Calculated properties

| compound | space group | system | functional | smallest bond length r(F–Si) at the defect centre [angstrom] | total spin moment m_spin [μB] |
|---|---|---|---|---|---|
| 4H-SiC | P63mc | F-Sc pair (F_C–Sc_Si), 4H polytype, +2 charge state, C1 symmetry | r²SCAN | 1.859 | 0 |